Within r2SCAN+D3(BJ), a sheet of HfZrS4 (C2/m) (2 layers) (remark: doubtful) is found to have an electron band mass of 0.53 m0.

K3Na3Sb2O8 (P2) was studied in PBEsol, where its calculated density equals 3.908 g/cm^3, its mean distance to the closest neighbouring atom equals 2.173 Å, its unit-cell edge length a equals 5.565 Å, its lattice parameter b equals 7.210 Å, its c equals 6.181 Å and its angle between the a and c axes of the conventional cell equals 107.2 °.

Within LDA, CaSnO3 (R-3) (remark: doubtful: it includes the strain energy of another functional's geometry) is found to have a formation energy from the elements of -2.61 eV per atom.

Within PBE, a (001)-oriented surface of aurostibite (AuSb2) (13.3 Å slab) is found to have a density of states within about 0.2 eV of the Fermi energy of 0.391 states/eV per atom.

a tetragonal GeO2(100) slab (11.0 Å slab) was studied in LDA, where its surface energy σ equals 1.41 J/m^2.

Within PBE, a face-centered cubic Pd(001) slab (9.8 Å slab) is found to have a density of states within about 0.2 eV of the Fermi energy of 2.125 states/eV per atom.

Within HSE06, a neutral vacancy on the Sn sublattice (VSn) (site 1 of 3) in Sn3S5Se (P3m1) (periodic cell with 36 atoms) is found to have a calculated largest spacing between adjacent energy levels near the Fermi level of 1.406 eV and a calculated ε(lowest unoccupied) − ε(highest occupied) of 1.406 eV.

Within PBE+D3(BJ), zinc-blende AlP is found to have an atomic volume of 20.3 Å³ per atom.

A two-dimensional structure of Sb2Te3 (Pnma) (2L) was studied in PBE+D3(BJ), where its energy of cleavage equals 0.55 J/m^2.

Within PBEsol, a ScHfSi(10-10) slab (P63/mmc) (8.1 Å slab) is found to have a density of states within about 0.2 eV of the Fermi energy of 1.067 states/eV per atom.

bcc In was studied in PBEsol, where its density of states within about 0.2 eV of the Fermi energy equals 0.476 states/eV per atom and its ⟨v_F⟩ equals 14.43 10⁵ m/s.

The (010) surface of Ge2STe (Cm) (8.0 Å film) was studied in HSE06@PBE, where its ionization energy equals 4.99 eV.

Within SCAN, O replacing N (ON) (next to 3 Ge and 1 Zr) in Zr3Ge3N8 (R-3m) (1 of 16 replaced) (remark: doubtful: it includes the strain energy of another functional's geometry) is found to have a substitutional energy of -2.13 eV.

Mn replacing W (MnW) in ThWB4 (Cmmm) (1 of 4 replaced) was studied in r2SCAN+rVV10 (remark: doubtful: it includes the strain energy of another functional's geometry), where its substitutional energy equals 0.00 eV.

P replacing Se (PSe) (site 3 of 5) in W4Se5S3 (Cm) (1 of 10 replaced) was studied in PBE+D3(BJ), where its unit-cell edge length a equals 25.37 Å, its lattice parameter b equals 3.236 Å, its c equals 5.595 Å, its average distance from the dopant site to its 3 nearest neighbors equals 2.413 Å and its relative change in volume per atom equals -1.522 %.

Within MACE-MPA-0 (machine-learned potential), KBiO3 (R-3) is found to have a c44 of 14.90 GPa, an ω_max(Γ) of the simulation cell of 552.2 1/cm, a VRH Poisson's ratio of 0.302, a v_L (polycrystal) of 3.666 km/s, a v_t (polycrystal) of 1.954 km/s and a θ_D from elastic constants of 247.6 K.